DFT results

w-AlN:Fe with Fe at 16.7% of cation sites, stress-free, one quasi-random Al40Fe8N48 cell; r2SCAN+rVV10 (remark: an electronic state is unsure); volume per cation site 21.19 Å³; c/a ratio 1.602; mean internal parameter u 0.3815; net spin moment of the cell (from a start with parallel spins) 40 μB
polar Pca2₁ phase of HfO2 with 6.25 cat.% Ba and compensating vacancies on 3.12% of O sites, stress-free, one quasi-random Hf30Ba2O62 cell; r2SCAN+rVV10; volume per cation site 33.76 Å³; mean polar displacement of the anions from their fluorite sites 0.294 Å
polar o-phase of HfO2 (Pca2₁), (011) film at +1% biaxial strain, uniform polarization reversal through the tetragonal structure; r2SCAN+rVV10 (remark: the tetragonal structure is no minimum here, so the path may pass by others); volume per cation site (at the transition state) 33.63 Å³; calculated band gap (at the transition state) 5.26 eV
tetragonal P42/nmc HfO2 with Pb substituting 9.38% of the cation sites and charge-compensating vacancies on 4.69% of the O sites, stress-free, one quasi-random Hf29Pb3O61 cell; r2SCAN+rVV10 (remark: the tetragonal cell is distorted, and is tetragonal only on average); volume per cation site 33.59 Å³
polar orthorhombic (Pca21) ZrO2 with C on 3.12% of the cation sites, stress-free, one quasi-random Zr31CO64 cell, uniform polarization reversal through the tetragonal structure; r2SCAN+rVV10; volume per cation site (at the transition state) 34.12 Å³; calculated band gap (at the transition state) 3.74 eV
antipolar orthorhombic (Pbca) ZrO2 doped with 6.25 cat.% Si, clamped to the polar phase's (111) plane at +1% biaxial strain, in its own lowest orientation, one quasi-random Zr30Si2O64 cell; r2SCAN+rVV10; volume per cation site 33.85 Å³; mean in-plane stress (positive if tensile) 4.8 GPa
w-AlN:Sc with Sc at 33.3% of cation sites, (0001) film at 0% biaxial strain, one quasi-random Al32Sc16N48 cell; r2SCAN+rVV10; volume per cation site 23.01 Å³; c/a ratio 1.532; mean internal parameter u 0.3949; mean in-plane stress (positive if tensile) 0.0 GPa
zb-Al0.75Sc0.25N with 6.25% of the cations replaced by Zn and 2.08% of the N sites left vacant for charge compensation, stress-free, one quasi-random Al33Sc12Zn3N47 cell; r2SCAN+rVV10; volume per cation site 22.76 Å³
tetragonal (P42/nmc) ZrO2 with La on 6.25% of the cation sites and compensating vacancies on 1.56% of the O sites, clamped to the polar phase's (001) plane at -2% biaxial strain, in its own lowest orientation, one quasi-random Zr30La2O63 cell; r2SCAN+rVV10; volume per cation site 34.01 Å³; mean in-plane stress (positive if tensile) -3.5 GPa
zinc blende GaN with Lu on 50% of the cation sites, stress-free, one quasi-random Ga24Lu24N48 cell; r2SCAN+rVV10; volume per cation site 27.48 Å³
tetragonal (P42/nmc) ZrO2 with La on 6.25% of the cation sites, Ga on 6.25% of the cation sites and compensating vacancies on 3.12% of the O sites, stress-free, one quasi-random Zr28La2Ga2O62 cell; r2SCAN+rVV10; volume per cation site 34.12 Å³
polar Pca2₁ phase of Hf0.5Zr0.5O2 with 6.25 cat.% Ga and compensating vacancies on 1.56% of O sites, (111) film at 0% biaxial strain, one quasi-random Hf15Zr15Ga2O63 cell, uniform polarization reversal with oxygen crossing the cation planes, through Pbcm; r2SCAN+rVV10; volume per cation site (at the transition state) 32.72 Å³; calculated band gap (at the transition state) 3.80 eV
ZB Ga0.75Sc0.25N containing 8.33% yttrium (cation basis), stress-free, one quasi-random Ga32Sc12Y4N48 cell; r2SCAN+rVV10; volume per cation site 25.06 Å³
antipolar orthorhombic (Pbca) Hf0.5Zr0.5O2 with Mg on 3.12% of the cation sites and compensating vacancies on 1.56% of the O sites, clamped to the polar phase's (001) plane at +2% biaxial strain, in its own lowest orientation, one quasi-random Zr16Hf15MgO63 cell; r2SCAN+rVV10; volume per cation site 33.93 Å³; mean in-plane stress (positive if tensile) 6.8 GPa
antipolar Hf0.5Zr0.5O2 (orthorhombic, Pbca, No. 61) with site occupancies of 6.25% V (cation) and 3.12% N (anion), stress-free, one quasi-random Hf15Zr15V2O62N2 cell; r2SCAN+rVV10; volume per cation site 32.95 Å³
polar orthorhombic (Pca21) Hf0.75Zr0.25O2 with Sr on 6.25% of the cation sites and compensating vacancies on 3.12% of the O sites, stress-free, one quasi-random Hf23Zr7Sr2O62 cell; r2SCAN+rVV10; volume per cation site 33.80 Å³; mean polar displacement of the anions from their fluorite sites 0.280 Å
wurtzite AlN co-doped with Zn (8.33% of cation sites) and Zr (8.33% of cation sites), (0001) film at -2% biaxial strain, one quasi-random Al40Zn4Zr4N48 cell; r2SCAN+rVV10; volume per cation site 21.17 Å³; c/a ratio 1.639; mean internal parameter u 0.3785; mean in-plane stress (positive if tensile) -9.0 GPa
polar Pca2₁ phase of ZrO2 with 3.12 cat.% Mg and compensating vacancies on 1.56% of O sites, (001) film at -3% biaxial strain, one quasi-random Zr31MgO63 cell, lowest unconstrained path found for polarization reversal in 32 formula units; r2SCAN+rVV10; volume per cation site (at the transition state) 32.61 Å³; calculated band gap (at the transition state) 4.01 eV
wurtzite ZnO doped with Ga (8.33% of cation sites), charge-compensated by cation vacancies (4.17% of cation sites), stress-free, one quasi-random Zn42Ga4O48 cell; r2SCAN+rVV10; volume per cation site 23.30 Å³; c/a ratio 1.604; mean internal parameter u 0.3817
wurtzite Al0.75Sc0.25N with Si on 2.08% of the cation sites and C on 2.08% of the anion sites, stress-free, one quasi-random Al35Sc12SiCN47 cell; r2SCAN+rVV10; volume per cation site 22.43 Å³; c/a ratio 1.551; mean internal parameter u 0.3912
polar Pca2₁ phase of Hf0.5Zr0.5O2 with 18.8 cat.% Sm and compensating vacancies on 4.69% of O sites, stress-free, one quasi-random Hf13Zr13Sm6O61 cell; r2SCAN+rVV10 (remark: the polar phase is strongly distorted; a more distorted form of the stress-free polar phase is lower); volume per cation site 35.02 Å³; mean polar displacement of the anions from their fluorite sites 0.229 Å
lutetium-doped ZrO2, antipolar orthorhombic phase (Pbca), 6.25% of cation sites doped, 1.56% of oxygen sites vacant as compensation, stress-free, one quasi-random Zr30Lu2O63 cell; r2SCAN+rVV10; volume per cation site 33.90 Å³
3.12 cat.% Al + 3.12 cat.% Ga co-doped tetragonal ZrO2 (P42/nmc) with compensating O vacancies on 1.56% of O sites, stress-free, one quasi-random Zr30AlGaO63 cell; r2SCAN+rVV10; volume per cation site 33.33 Å³
wurtzite AlN alloyed with La at 8.33% of cation sites, with La filling contiguous (0001) planes in turn, stress-free, Al44La4N48 cell; r2SCAN+rVV10; volume per cation site 22.20 Å³; c/a ratio 1.610; mean internal parameter u 0.3814
polar orthorhombic (space group No. 29) ZrO2 co-substituted with La (3.12% of cation sites) and Al (3.12% of cation sites) plus compensating O-site vacancies (1.56% of O sites), stress-free, one quasi-random Zr30LaAlO63 cell, uniform polarization reversal with oxygen crossing the cation planes, through Pbcm; r2SCAN+rVV10; volume per cation site (at the transition state) 33.23 Å³; calculated band gap (at the transition state) 3.83 eV
polar Pca2₁ phase of HfO2 with 6.25 cat.% Al and compensating vacancies on 1.56% of O sites, clamped to the polar phase's (111) plane at +1% biaxial strain, in its own lowest orientation, one quasi-random Hf30Al2O63 cell; r2SCAN+rVV10; volume per cation site 33.15 Å³; mean in-plane stress (positive if tensile) 2.7 GPa
polar orthorhombic (Pca21) ZrO2 with Ce on 6.25% of the cation sites, (001) film at 0% biaxial strain, one quasi-random Zr30Ce2O64 cell, uniform polarization reversal with the polar and spacer layers swapping roles; r2SCAN+rVV10; volume per cation site (at the transition state) 34.44 Å³; calculated band gap (at the transition state) 2.61 eV
tetragonal (P42/nmc) Hf0.5Zr0.5O2 with Y on 6.25% of the cation sites and F on 3.12% of the anion sites, stress-free, one quasi-random Hf15Zr15Y2O62F2 cell; r2SCAN+rVV10; volume per cation site 33.67 Å³
polar orthorhombic (Pca21) Hf0.5Zr0.5O2 with Ce on 6.25% of the cation sites, (001) film at +1% biaxial strain, one quasi-random Hf15Zr15Ce2O64 cell; r2SCAN+rVV10; volume per cation site 34.46 Å³; mean polar displacement of the anions from their fluorite sites 0.270 Å; mean in-plane stress (positive if tensile) 4.4 GPa
wurtzite GaN with Sr on 25% of the cation sites and Sn on 25% of the cation sites, stress-free, one quasi-random Ga24Sr12Sn12N48 cell, uniform polarization reversal through the layered hexagonal structure; r2SCAN+rVV10 (remark: an electronic state is unsure); volume per cation site (at the transition state) 28.43 Å³; c/a ratio (at the transition state) 1.305
ZB Al0.67Sc0.33N containing 16.7% lutetium (cation basis), stress-free, one quasi-random Al24Sc16Lu8N48 cell; r2SCAN+rVV10; volume per cation site 25.14 Å³
tin-doped, cation-deficient Zn0.67Mg0.33O, hexagonal BN-like polymorph with planarity enforced, 2.08% dopant and 2.08% compensating vacancies on cation sites, stress-free, one quasi-random Zn30Mg16SnO48 cell; r2SCAN+rVV10; volume per cation site 22.36 Å³; c/a ratio 1.269